Computed values

bare Ir(111), F atom (bonded to Ir of the surface; one of 2 alike) of the adsorbed product of the step WF5* → WF4* + F* (earlier: WF6 dissociates at its bond to F), coverage 0.98 per nm²
functional: r2SCAN+rVV10
remark: the product may have lower forms
F–Ir bond length to the surface: 1.93 angstrom
z − z(top heavy atom of the adsorbate-free surface): 2.0 angstrom